HSE06 + transition-state theory with r2SCAN prefactors predicts that low-density a-InGaZnO₄ containing one V_O, ρ = 5.53 g cm⁻³ (168-atom sample no. 4) (remark: a learned potential made the glass; not checked against measurements; corrected for the glass's own relaxation) has a log10 of the defect's diffusivity in cm²/s (at 100 °C, Fermi level at the conduction band minimum, with trapping at charge 0) of -22.3, a log10 of the defect's diffusivity in cm²/s (at 200 °C, Fermi level at the conduction band minimum, with trapping at charge 0) of -17.5, a log10 of the defect's diffusivity in cm²/s (at 300 °C, Fermi level at the conduction band minimum, with trapping at charge 0) of -14.3 and a log10 of the defect's diffusivity in cm²/s (at 400 °C, Fermi level at the conduction band minimum, with trapping at charge 0) of -12.0.